DFT results

At the r2SCAN-D4//ωB97X-D3(BJ) level, the gas-phase dissociative ionization e⁻ + TiMeCl2 → TiMeCl + Cl⁺ + 2 e⁻ (remark: not checked against measurements) shows a 0 K thermochemical threshold energy of 17.96 eV.

According to ωB97M-V//ωB97X-D3(BJ), the gas-phase dissociative electron attachment e⁻ + Hnacnac → CH3NC(CH3)CHCCH3⁻ + NHMe (parent molecule: N,N'-dimethyl-2,4-pentanediimine (enamine)) (remark: not checked against measurements) has a 0 K thermochemical threshold energy of 3.16 eV.

At the r2SCAN-D4//ωB97X-D3(BJ) level, the gas-phase dissociative electron attachment e⁻ + BMe(NH2)2 → BMe(NH2)⁻ + NH2 (remark: not checked against measurements) shows a 0 K thermochemical threshold energy of 5.29 eV.

At the B2GP-PLYP-D3(BJ)//ωB97X-D3(BJ) level, the gas-phase dissociative electron attachment e⁻ + GaCl2(StBu) → GaCl2⁻ + StBu (remark: not checked against measurements) shows a 0 K thermochemical threshold energy of 0.36 eV.

At the CCSD(T)//ωB97X-D3(BJ) level, the gas-phase dissociative ionization e⁻ + Mo(NtBu)H2 → MoH2⁺ (rearranged) + NtBu + 2 e⁻ (remark: not checked against measurements; a large triples correction) shows a 0 K thermochemical threshold energy of 11.77 eV.

According to ωB97M-V//ωB97X-D3(BJ), the gas-phase EI fragmentation pathway FeF(CO) + e⁻ → [FeF]⁺ + CO + 2e⁻ (remark: not checked against measurements) has a 0 K thermochemical threshold energy of 9.29 eV.

At the B2GP-PLYP-D3(BJ)//ωB97X-D3(BJ) level, the electron-induced dipolar dissociation of gaseous NbO2F into F⁻ and NbO2⁺ (remark: not checked against measurements) shows a 0 K thermochemical threshold energy of 10.38 eV.

According to CCSD(T)//ωB97X-D3(BJ), the process WH(g) + e⁻ → W(g) + H⁺(g) + 2e⁻ (remark: not checked against measurements; a ground state's spin is unsure) has a 0 K thermochemical threshold energy of 16.41 eV.

At the r2SCAN-D4//ωB97X-D3(BJ) level, the gas-phase dissociative electron attachment e⁻ + HfCpBr3 → HfCpBr2 + Br⁻ (remark: not checked against measurements) shows a 0 K thermochemical threshold energy of 1.02 eV.

At the B2GP-PLYP-D3(BJ)//ωB97X-D3(BJ) level, the process SeO2(g) + e⁻ → SeO(g) + O⁺(g) + 2e⁻ (remark: not checked against measurements) shows a 0 K thermochemical threshold energy of 17.73 eV.

According to CCSD(T)//ωB97X-D3(BJ), the gas-phase dissociative electron attachment e⁻ + SiMe2(NH2)2 → SiMe2(NH2) + NH2⁻ (remark: not checked against measurements) has a 0 K thermochemical threshold energy of 3.97 eV.

At the ωB97M-V//ωB97X-D3(BJ) level, the gas-phase dissociative electron attachment e⁻ + ZrF4(SMe2) → ZrF3(SMe2) + F⁻ (remark: not checked against measurements) shows a 0 K thermochemical threshold energy of 3.40 eV.